Calculated properties

## amorphous hydrogenated silicon with 10 at.% hydrogen content (simulated as H12Si108), reaction Si-H + H2 → Si-H + H2 of one molecule with one Si-H bond, at one 1.5 Å bond picked for a low transition state, with the attacked Si bonded to 1 H and 3 Si, and the leaving H to 1 Si
rev-vdW-DF2 on r2SCAN+rVV10 geometries results
remark: the same calculation in r2SCAN+rVV10 missed its lab check on reaction energies; a learned potential made the glass; some cells of the glass have a lower form; an exchange, so it measures only a rearrangement of the glass
reaction energy (from the free gas and the empty glass, with the by-product removed to the gas, negative if favourable): 0.00 eV

## reaction Ti(CH3C(CH2)CH3)CpCl2* → TiCpCl2* + CH3C(CH2)CH3* on Al-terminated Al3Ti(110)
r2SCAN+rVV10//rev-vdW-DF2 results
remark: this method puts whole depositions too far uphill; may include the slab's own magnetism
reaction energy (each species adsorbed separately): -1.14 eV

## clean ruthenium (0001) surface, reaction Ru(chd)(CO)3 → C9H7O3Ru* + H* (by C-H scission; Ru(chd)(CO)3 = tricarbonyl(1,3-cyclohexadiene)ruthenium), surface cell area 1.01 nm²
optB88-vdW//r2SCAN+rVV10 results
remark: not checked against measurements
reaction energy (from the separated reactants to the adsorbed products): -2.72 eV

## reaction Mo(PhEt)2* + O* → Mo(cyclo[C(CHCH3)CHCHCHCHCH])(PhEt)* + OH* on Mo(110), PhEt: ethylbenzene
r2SCAN+rVV10//rev-vdW-DF2 results
remark: this method puts whole depositions too far uphill
reaction energy (each species adsorbed separately): -2.69 eV

## clean CoSi2(111) terminated by a Si-Co-Si trilayer, reaction BuSH → SBu* + H* (by S-H scission; BuSH = butanethiol), surface cell area 1.10 nm²
rev-vdW-DF2//r2SCAN+rVV10 results
remark: not checked against measurements
reaction energy (from the separated reactants to the adsorbed products): -2.06 eV

## *TaF4 → *TaF3 + *F on TaSi2(10-12) (Si-terminated)
optB88-vdW//rev-vdW-DF2 results
remark: this method puts whole depositions too far uphill
reaction energy (each species adsorbed separately): 0.33 eV

## SiHOC(CH3)(CHC(CH3)(O))* → SiH* + acac* on Rh(211), acac: acetylacetonate
optB88-vdW//rev-vdW-DF2 results
remark: not checked against measurements; a bond is so stretched that an adsorbate may be little more than its pieces
reaction energy (each species adsorbed separately): -0.45 eV

## clean tungsten (110) surface, reaction MoCl5 → MoCl5* (between the inhibitors) at a full inhibitor layer of C6H6 (bound by C6H6 → C6H5* + ½ H2; 2.7 per nm²), surface cell area 1.48 nm²
r2SCAN+rVV10 results
remark: not checked against measurements; the inhibitors move aside, over an unknown barrier
reaction energy (from the separated reactants to the adsorbed products): -1.98 eV

## amorphous MoO3 with 4.1 × 10¹⁴ OH/cm² (model of Mo native oxide), reaction [C4H9S]* + MoCl5 → Cl* + [C4H9S]MoCl4 at a full inhibitor layer of butanethiol (bound by BuSH + OH* → C4H9S* + H2O; 4.1 per nm²), less one molecule per cell,, surface cell area 1.46 nm²
optB88-vdW//r2SCAN+rVV10 results
remark: not checked against measurements; a structure isn't fully relaxed; one patch of a glass that a learned potential made; other bonds change too
reaction energy (from the separated reactants to the adsorbed products): -0.64 eV

## TiSi(210) surface reaction SiCl2N(CH3)2* → SiClN(CH3)2* + Cl* (Si-terminated slab, cell edges b < c < a)
r2SCAN+rVV10//rev-vdW-DF2 results
remark: not checked against measurements
reaction energy (each species adsorbed separately): -0.17 eV

## non-crystalline SiO2 with 4.1 surface OH groups per square nanometer, reaction O-H* + HfCpCl3 → O-Hf(C5H5)Cl2* + HCl (HfCpCl3 = trichloro(cyclopentadienyl)hafnium) at a full inhibitor layer of acetic acid (bound by AcOH + OH* → C2H3O2* + H2O; 3.4 per nm²), surface cell area 1.45 nm²
ωB97M-V//r2SCAN+rVV10 results
remark: not checked against measurements; one patch of a glass that a learned potential made; the slab has a lower form
reaction energy (from the separated reactants to the adsorbed products): 0.42 eV

## the reaction Ir(MeCp)(chd)* + H* → Ir(chd)* + MeCpH* on Ir(111), MeCpH: 1-methylcyclopentadiene, chd: 1,3-cyclohexadiene
rev-vdW-DF2 results
remark: this method puts whole depositions too far uphill
reaction energy (each species adsorbed separately): -2.58 eV

## the reaction AlH(CH3)2Br* + TiBr3* → Al(CH3)2Br* + TiHBr3* on Al-terminated γ-TiAl(110)
rev-vdW-DF2 results
remark: this method puts whole depositions too far uphill; a bond is so stretched that an adsorbate may be little more than its pieces
reaction energy (each species adsorbed separately): -0.43 eV

## bare Cu(111), reaction HfCp(NMe2)3 → Hf(C5H5)(NMe2)2* + NMe2* (HfCp(NMe2)3 = (cyclopentadienyl)tris(dimethylamido)hafnium) at a full inhibitor layer of acetylacetone (enol) (bound by Hacac → C5H7O2* + ½ H2; 2.7 per nm²), less one molecule per cell,, 1.48 nm² cell
rev-vdW-DF2//r2SCAN+rVV10 results
remark: not checked against measurements; the inhibitors move aside, over an unknown barrier
reaction energy (from the separated reactants to the adsorbed products): 0.35 eV

## CH2NH(ads) → CH2N(ads) + H(ads) on Si-terminated PtSi(011) (axes b < a < c)
optB88-vdW//rev-vdW-DF2 results
remark: not checked against measurements
reaction energy (each species adsorbed separately): 0.18 eV

## porous organosilicate glass (SiCOH) with two methyl groups to three Si (modelled as Si27C18O45H54), reaction Si-O + HF → Si-F + H-O of one molecule with one Si-O bond, at one 1.63 Å bond picked as typical, with the attacked Si bonded to 3 O and 1 C, and the leaving O to 2 Si at an angle of 133° to the bond
PBE0-D3(BJ) on r2SCAN+rVV10 geometries results
remark: the same calculation in r2SCAN+rVV10 missed its lab check on reaction energies; the glass is a bond-switching model
reaction energy (from the free gas and the empty glass, negative if favourable): -0.20 eV

## SiHF2* → SiF2* + H* on the Si-terminated C54-TiSi2(111) surface
r2SCAN+rVV10//rev-vdW-DF2 results
remark: not checked against measurements
reaction energy (each species adsorbed separately): -0.13 eV

## reaction Rh(Me-amd)(CO)2* + H* → Rh(CO)2* + HMe-amd* on Al/Rh-terminated RhAl(110), HMe-amd: N,N'-dimethylacetamidine, Me-amd: N,N'-dimethylacetamidinate
optB88-vdW//rev-vdW-DF2 results
remark: this method puts whole depositions too far uphill
reaction energy (each species adsorbed separately): -0.24 eV

## decomposition of adsorbed Ta(NH2)Br2 to adsorbed Ta(NH2)Br and adsorbed Br on the nitrogen-terminated (10-11) face of ε-TaN
rev-vdW-DF2 results
remark: this method puts whole depositions too far uphill
reaction energy (each species adsorbed separately): -0.61 eV

## the reaction CNH2* → NH2* + C* on Al/Ir-terminated IrAl(110)
optB88-vdW//rev-vdW-DF2 results
remark: not checked against measurements
reaction energy (each species adsorbed separately): 0.81 eV

## non-crystalline HfO2 with 6.7 surface OH groups per square nanometer, reaction O-H* + HfI4 → O-HfI3* + HI at a full inhibitor layer of ethanol (bound by EtOH + OH* → C2H5O* + H2O; 5.9 per nm²), less one molecule per cell,, surface cell area 1.19 nm²
HSE06-D3(BJ)//r2SCAN+rVV10 results
remark: not checked against measurements; one patch of a glass that a learned potential made
reaction energy (from the separated reactants to the separated products): 0.27 eV

## Si(100)-(2×1), with one F on each dimer atom, etch step F(g) → F (on its neighbour Si), with the surface's Si-Si parted (the first reaction of F• near the Ge-Si back bond of (*Si)2GeF2; once the site has reacted with 1 F2; Ge in place of the reacting Si atom), 1.18 nm² cell
HSE06-D3(BJ)//r2SCAN+rVV10 with a CCSD(T) cluster correction results
remark: not checked against measurements
reaction energy (from the separated reactants to the product): -2.94 eV

## non-crystalline Al2O3 with 7.2 surface OH groups per square nanometer, reaction PhCOOH → C7H5O2* + H* (by O-H scission; PhCOOH = benzoic acid), surface cell area 1.11 nm²
rev-vdW-DF2//r2SCAN+rVV10 results
remark: not checked against measurements; one patch of a glass that a learned potential made; other bonds change too; the slab has a lower form
reaction energy (from the separated reactants to the adsorbed products, with the surface annealed): -1.55 eV